Computed values

Q: What does DFT (PBEsol) give for La-doped tetragonal HfO2 (P42/nmc, 12.5% cation substitution, 3.12% of O sites vacant for charge compensation) with dopants sequentially filling adjacent cation planes perpendicular to the b axis of the polar phase (stress-free, Hf28La4O62 cell) (remark: not checked against measurements; the tetragonal cell is distorted, and is tetragonal only on average)?
A: The min(a_pc, b_pc, c_pc) is 5.127 Å, the intermediate pseudocubic lattice parameter is 5.148 Å and the pseudocubic long-axis length is 5.155 Å.

Task: estimate the r2SCAN+rVV10 result for Ca-doped antipolar o-ZrO2 (Pbca), Ca on 3.12% of cation sites, 1.56% compensating and 3.12% uncompensated V_O as fractions of O sites (stress-free, one quasi-random Zr31CaO61 cell) (remark: not checked against measurements).
Answer: min(a_pc, b_pc, c_pc) 5.035 Å, intermediate pseudocubic lattice parameter 5.084 Å and pseudocubic long-axis length 5.260 Å

Task: estimate the r2SCAN+rVV10 result for antipolar orthorhombic (Pbca) Hf0.5Zr0.5O2 with Al on 12.5% of the cation sites and W on 6.25% of the cation sites (stress-free, one quasi-random Hf13Zr13Al4W2O64 cell) (remark: not checked against measurements).
Answer: min(a_pc, b_pc, c_pc) 4.962 Å, intermediate pseudocubic lattice parameter 5.021 Å and pseudocubic long-axis length 5.187 Å

Task: estimate the r2SCAN+rVV10 result for La-doped antipolar orthorhombic Pbca Hf0.5Zr0.5O2 with 12.5% La on the cation sites and 3.12% charge-compensating O vacancies on the O sites (clamped to the polar phase's (111) plane at 0% biaxial strain, in its own lowest orientation, one quasi-random Hf14Zr14La4O62 cell) (remark: not checked against measurements).
Answer: min(a_pc, b_pc, c_pc) 5.080 Å, intermediate pseudocubic lattice parameter 5.170 Å and pseudocubic long-axis length 5.289 Å

Task: estimate the DFT (PBEsol) result for non-polar orthorhombic (Pbcn) Hf0.5Zr0.5O2 with Sc on 12.5% of the cation sites and Mo on 6.25% of the cation sites (stress-free, one quasi-random Hf13Zr13Sc4Mo2O64 cell) (remark: not checked against measurements).
Answer: min(a_pc, b_pc, c_pc) 4.916 Å, intermediate pseudocubic lattice parameter 5.185 Å and pseudocubic long-axis length 5.700 Å

Q: What does r2SCAN meta-GGA give for (Ca, Nb) co-doped monoclinic ZrO2 (P21/c) with 6.25% Ca and 12.5% Nb on the cation sites (stress-free, one quasi-random Zr26Nb4Ca2O64 cell) (remark: not checked against measurements)?
A: The min(a_pc, b_pc, c_pc) is 5.148 Å, the intermediate pseudocubic lattice parameter is 5.224 Å and the pseudocubic long-axis length is 5.316 Å.

Q: What does DFT (PBEsol) give for Ag-doped antipolar orthorhombic Pbca Hf0.5Zr0.5O2 with 6.25% Ag on the cation sites and 4.69% charge-compensating O vacancies on the O sites (stress-free, one quasi-random Hf15Zr15Ag2O61 cell) (remark: not checked against measurements)?
A: The min(a_pc, b_pc, c_pc) is 4.996 Å, the intermediate pseudocubic lattice parameter is 5.104 Å and the pseudocubic long-axis length is 5.231 Å.

Task: estimate the DFT-LDA result for monoclinic (P21/c) HfO2 with S on 3.12% of the anion sites (stress-free, Hf32O62S2 cell) (remark: not checked against measurements).
Answer: min(a_pc, b_pc, c_pc) 5.063 Å, intermediate pseudocubic lattice parameter 5.171 Å and pseudocubic long-axis length 5.198 Å

Q: What does r2SCAN meta-GGA give for Hf0.5Zr0.5O2 in the centrosymmetric, antipolar orthorhombic Pbca structure (clamped to the polar phase's (101) plane at 0% biaxial strain, in its own lowest orientation, one quasi-random Hf16Zr16O64 cell) (remark: not checked against measurements)?
A: The min(a_pc, b_pc, c_pc) is 5.051 Å, the intermediate pseudocubic lattice parameter is 5.078 Å and the pseudocubic long-axis length is 5.245 Å.

Q: What does DFT (PBEsol) give for Y-doped antipolar orthorhombic Pbca HfO2 with 6.25% Y on the cation sites and 1.56% charge-compensating O vacancies on the O sites (clamped to the polar phase's (111) plane at -1% biaxial strain, in its own lowest orientation, one quasi-random Hf30Y2O63 cell) (remark: not checked against measurements)?
A: The min(a_pc, b_pc, c_pc) is 5.015 Å, the intermediate pseudocubic lattice parameter is 5.051 Å and the pseudocubic long-axis length is 5.204 Å.

Task: estimate the r2SCAN meta-GGA result for (Al, Mo) co-doped monoclinic HfO2 (P21/c) with 6.25% Al and 3.12% Mo on the cation sites (stress-free, one quasi-random Hf29Al2MoO64 cell) (remark: not checked against measurements).
Answer: min(a_pc, b_pc, c_pc) 5.091 Å, intermediate pseudocubic lattice parameter 5.128 Å and pseudocubic long-axis length 5.311 Å

Task: estimate the HSE06 hybrid DFT result for HfO2 in the monoclinic P21/c phase with cation-site fractions of 6.25% Al and 6.25% Gd and a compensating O-site vacancy fraction of 3.12% (stress-free, one quasi-random Hf28Al2Gd2O62 cell) (remark: not checked against measurements).
Answer: min(a_pc, b_pc, c_pc) 5.126 Å, intermediate pseudocubic lattice parameter 5.167 Å and pseudocubic long-axis length 5.342 Å

Q: What does r2SCAN meta-GGA give for polar orthorhombic (Pca21) Hf0.5Zr0.5O2 with Ti on 12.5% of the cation sites (clamped to the polar phase's (001) plane at 0% biaxial strain, in its own lowest orientation, one quasi-random Hf14Zr14Ti4O64 cell) (remark: not checked against measurements)?
A: The min(a_pc, b_pc, c_pc) is 5.009 Å, the intermediate pseudocubic lattice parameter is 5.055 Å and the pseudocubic long-axis length is 5.266 Å.

Task: estimate the r2SCAN+rVV10 result for ZrO2 in the centrosymmetric, antipolar orthorhombic Pbca structure (clamped to the polar phase's (101) plane at -1% biaxial strain, in its own lowest orientation) (remark: not checked against measurements).
Answer: min(a_pc, b_pc, c_pc) 5.010 Å, intermediate pseudocubic lattice parameter 5.074 Å and pseudocubic long-axis length 5.254 Å

Q: What does r2SCAN+rVV10 give for antipolar Pbca-Hf0.5Zr0.5O2 with 3.12% O-site vacancies that are not charge-compensated (clamped to the polar phase's (111) plane at +2% biaxial strain, in its own lowest orientation, one quasi-random Hf16Zr16O62 cell) (remark: not checked against measurements)?
A: The min(a_pc, b_pc, c_pc) is 5.071 Å, the intermediate pseudocubic lattice parameter is 5.084 Å and the pseudocubic long-axis length is 5.284 Å.

Task: estimate the r2SCAN+rVV10 result for Sr-doped antipolar orthorhombic Pbca Hf0.5Zr0.5O2 with 3.12% Sr on the cation sites and 1.56% charge-compensating O vacancies on the O sites (clamped to the polar phase's (001) plane at +2% biaxial strain, in its own lowest orientation, one quasi-random Zr16Hf15SrO63 cell) (remark: not checked against measurements).
Answer: min(a_pc, b_pc, c_pc) 4.951 Å, intermediate pseudocubic lattice parameter 5.147 Å and pseudocubic long-axis length 5.367 Å

Q: What does r2SCAN meta-GGA give for N-doped Pca2₁ HfO2 with N substituting on 3.12% of the anion sublattice and compensating O vacancies on 1.56% of O sites (clamped to the polar phase's (111) plane at 0% biaxial strain, in its own lowest orientation, Hf32O61N2 cell) (remark: not checked against measurements)?
A: The min(a_pc, b_pc, c_pc) is 5.032 Å, the intermediate pseudocubic lattice parameter is 5.075 Å and the pseudocubic long-axis length is 5.253 Å.

Task: estimate the DFT (PBEsol) result for the antipolar Pbca phase of Hf0.5Zr0.5O2 with Mg and W substituted on 6.25% and 6.25% of the cation sites, respectively (stress-free, one quasi-random Hf14Zr14Mg2W2O64 cell) (remark: not checked against measurements).
Answer: min(a_pc, b_pc, c_pc) 4.988 Å, intermediate pseudocubic lattice parameter 5.048 Å and pseudocubic long-axis length 5.212 Å

Q: What does DFT (PBEsol) give for antipolar orthorhombic (Pbca) Hf0.5Zr0.5O2 with Ba on 3.12% of the cation sites and compensating vacancies on 1.56% of the O sites (clamped to the polar phase's (111) plane at +1% biaxial strain, in its own lowest orientation, one quasi-random Zr16Hf15BaO63 cell) (remark: not checked against measurements)?
A: The min(a_pc, b_pc, c_pc) is 5.050 Å, the intermediate pseudocubic lattice parameter is 5.110 Å and the pseudocubic long-axis length is 5.281 Å.

Task: estimate the r2SCAN+rVV10 result for tetragonal (P42/nmc) Hf0.5Zr0.5O2 with Ba on 3.12% of the cation sites and Ta on 6.25% of the cation sites (stress-free, one quasi-random Zr15Hf14Ta2BaO64 cell) (remark: not checked against measurements; the tetragonal cell is distorted, and is tetragonal only on average).
Answer: min(a_pc, b_pc, c_pc) 5.095 Å, intermediate pseudocubic lattice parameter 5.097 Å and pseudocubic long-axis length 5.264 Å

Task: estimate the DFT-LDA result for P42/nmc ZrO2 containing 3.12 cation% Mg, compensating O vacancies on 1.56% and further uncompensated O vacancies on 3.12% of the O sites (stress-free, one quasi-random Zr31MgO61 cell) (remark: not checked against measurements).
Answer: min(a_pc, b_pc, c_pc) 5.024 Å, intermediate pseudocubic lattice parameter 5.024 Å and pseudocubic long-axis length 5.093 Å

Task: estimate the r2SCAN meta-GGA result for polar orthorhombic (Pca21) ZrO2 with Sr on 6.25% of the cation sites and compensating vacancies on 3.12% of the O sites (clamped to the polar phase's (111) plane at -2% biaxial strain, in its own lowest orientation, one quasi-random Zr30Sr2O62 cell) (remark: not checked against measurements).
Answer: min(a_pc, b_pc, c_pc) 5.055 Å, intermediate pseudocubic lattice parameter 5.129 Å and pseudocubic long-axis length 5.268 Å

Q: What does r2SCAN+rVV10 give for HfO2:In (Pca2₁, 6.25% cation-site substitution, 1.56% of O sites vacant for charge balance) (clamped to the polar phase's (001) plane at -2% biaxial strain, in its own lowest orientation, one quasi-random Hf30In2O63 cell) (remark: not checked against measurements)?
A: The min(a_pc, b_pc, c_pc) is 4.928 Å, the intermediate pseudocubic lattice parameter is 5.127 Å and the pseudocubic long-axis length is 5.254 Å.

Task: estimate the HSE06 hybrid DFT result for tetragonal (P42/nmc) Hf0.5Zr0.5O2 with Gd on 6.25% of the cation sites, Ge on 3.12% of the cation sites and compensating vacancies on 1.56% of the O sites (stress-free, one quasi-random Zr15Hf14Gd2GeO63 cell) (remark: not checked against measurements).
Answer: min(a_pc, b_pc, c_pc) 5.092 Å, intermediate pseudocubic lattice parameter 5.093 Å and pseudocubic long-axis length 5.172 Å

Task: estimate the DFT-LDA result for tin-doped tetragonal-phase ZrO2 (P42/nmc), doping level 6.25% of cation sites (clamped to the polar phase's (001) plane at 0% biaxial strain, in its own lowest orientation, one quasi-random Zr30Sn2O64 cell) (remark: not checked against measurements).
Answer: min(a_pc, b_pc, c_pc) 5.014 Å, intermediate pseudocubic lattice parameter 5.027 Å and pseudocubic long-axis length 5.217 Å

Q: What does r2SCAN meta-GGA give for ZrO2:La (Pca2₁, 6.25% cation-site substitution, 1.56% of O sites vacant for charge balance) (clamped to the polar phase's (111) plane at +2% biaxial strain, in its own lowest orientation, one quasi-random Zr30La2O63 cell) (remark: not checked against measurements)?
A: The min(a_pc, b_pc, c_pc) is 5.142 Å, the intermediate pseudocubic lattice parameter is 5.173 Å and the pseudocubic long-axis length is 5.361 Å.

Q: What does r2SCAN+rVV10 give for Si:Hf0.75Zr0.25O2 in the non-polar Pbcn phase, 3.12% Si on cation sites (stress-free, one quasi-random Hf23Zr8SiO64 cell) (remark: not checked against measurements)?
A: The min(a_pc, b_pc, c_pc) is 4.912 Å, the intermediate pseudocubic lattice parameter is 5.173 Å and the pseudocubic long-axis length is 5.661 Å.

Q: What does DFT-LDA give for Si-substituted Hf0.5Zr0.5O2 in the antipolar orthorhombic Pbca structure (3.12% of cation sites) with uncompensated vacancies on 3.12% of the O sublattice (stress-free, one quasi-random Zr16Hf15SiO62 cell) (remark: not checked against measurements; an electronic state is unsure)?
A: The min(a_pc, b_pc, c_pc) is 4.962 Å, the intermediate pseudocubic lattice parameter is 4.983 Å and the pseudocubic long-axis length is 5.198 Å.